DFT results

CoRhRuTa in No. 47, -3% uniaxial strain along [010] | PET-OMat-S (machine-learned potential) | E_strain 8.472 meV/atom | uniaxial stress (+ tensile, − compressive) -6.347 GPa
Ru3VZr2Si3 in No. 38, -4.5% uniaxial strain along [100], other dimensions held | PET-OMat-S (machine-learned potential) | E_strain 26.39 meV/atom | uniaxial stress (+ tensile, − compressive) -12.23 GPa
SnAgAu2 in No. 187, +1% biaxial strain in the (0001) plane | PET-OMAD-S (machine-learned potential) | E_strain 1.350 meV/atom | mean in-plane stress σ_∥ (positive = tensile) 1.048 GPa
AlIn3As4 in P-43m, +1.5% shear strain between [110] and [001] | SevenNet-0 (machine-learned potential) | E_strain 0.481 meV/atom | shear stress component 0.369 GPa
Sc3Al2N5 in I4/mmm, +1.12% shear strain between [110] and [001] | DFT (PBEsol) | E_strain 0.758 meV/atom | shear stress component 2.122 GPa
InGa2AlO6 in Cm, +1.5% biaxial strain in the (010) plane | DFT (PBEsol) | E_strain 4.610 meV/atom | mean in-plane stress σ_∥ (positive = tensile) 4.720 GPa
low quartz (SiO2), -0.8% biaxial strain in the (0001) plane | non-SCC DFTB (tight binding) | E_strain 0.407 meV/atom | mean in-plane stress σ_∥ (positive = tensile) -0.652 GPa
Ni2PdCo3Fe2 in No. 25, +3.6% shear strain between [001] and [010] | EAM (force field) | E_strain 4.600 meV/atom | shear stress component 3.495 GPa
Sn5SiGe6 in P3m1, -3% biaxial strain in the (11-20) plane, other dimensions held | SevenNet-0+D3(BJ) (machine-learned potential) | E_strain 17.18 meV/atom | mean in-plane stress σ_∥ (positive = tensile) -3.463 GPa
InAl2N3 in No. 164, +2% biaxial strain in the (0001) plane | PET-OMat-S (machine-learned potential) | E_strain 13.30 meV/atom | mean in-plane stress σ_∥ (positive = tensile) 10.34 GPa
Ga2PbO4 in No. 9, +1.5% biaxial strain in the (001) plane, other dimensions held | DFT-LDA | E_strain 3.541 meV/atom | mean in-plane stress σ_∥ (positive = tensile) 2.483 GPa
Co5Ru in No. 38, +3% biaxial strain in the (100) plane, other dimensions held | SevenNet-l3i5 (machine-learned potential) | E_strain 26.52 meV/atom | mean in-plane stress σ_∥ (positive = tensile) 11.45 GPa
RuMnAs in No. 189, -2% biaxial strain in the (0001) plane | MACE-MPA-0 (machine-learned potential) | E_strain 8.729 meV/atom | mean in-plane stress σ_∥ (positive = tensile) -4.902 GPa
GeSi3O8 in No. 10, +1% biaxial strain in the (010) plane | CHGNet 0.3.0 (machine-learned potential) | E_strain 2.013 meV/atom | mean in-plane stress σ_∥ (positive = tensile) 3.795 GPa
Ni3CoSi8 in No. 221, +6.75% shear strain between [001] and [110] | DFT (PBE) | E_strain 18.49 meV/atom | shear stress component 6.726 GPa
VTaO4 in No. 65, +1.6% biaxial strain in the (001) plane | MACE-MPA-0 (machine-learned potential) | E_strain 5.145 meV/atom | mean in-plane stress σ_∥ (positive = tensile) 4.393 GPa
WMoTe4, sheet, -1.6% biaxial strain in its plane | DFT (PBE) | E_strain 6.657 meV/atom | average in-plane stress (tensile positive) -1.772 N/m
Cu2NiSn in Amm2, -1% biaxial strain in the (001) plane | PET-OMat-S (machine-learned potential) | E_strain 1.492 meV/atom | mean in-plane stress σ_∥ (positive = tensile) -1.719 GPa
PbSiO3 in No. 221, +2.25% shear strain between [001] and [110] | r2SCAN+D3(BJ) | E_strain 3.686 meV/atom | shear stress component 5.256 GPa
GaAlAsSb in R3m, +1% biaxial strain in the (0001) plane | PET-OMat-S (machine-learned potential) | E_strain 1.851 meV/atom | mean in-plane stress σ_∥ (positive = tensile) 1.070 GPa
ZrO2 in P42/nmc, +3.6% uniaxial strain along [110], other dimensions held | DFT-LDA | E_strain 21.01 meV/atom | uniaxial stress (+ tensile, − compressive) 16.89 GPa
MoWSe4, nanosheet, +0.75% uniaxial strain in its plane, at right angles to a shortest lattice vector | Stillinger-Weber (force field) | E_strain 0.622 meV/atom | uniaxial membrane stress (negative in compression) 0.848 N/m
Zn2GeSiN4 in P21, +3% biaxial strain in the (001) plane | MACE-MPA-0 (machine-learned potential) | E_strain 21.40 meV/atom | mean in-plane stress σ_∥ (positive = tensile) 9.966 GPa
CsK2 in P63/mmc, -3% biaxial strain in the (0001) plane, other dimensions held | DFT-LDA (remark: doubtful) | E_strain 6.347 meV/atom